First-principles data

rhombohedral ordered CdI1.5Cl0.5 (R-3m), -0.8% biaxial strain in the (0001) plane; r2SCAN+D3(BJ); electron effective mass m* 0.44 m_e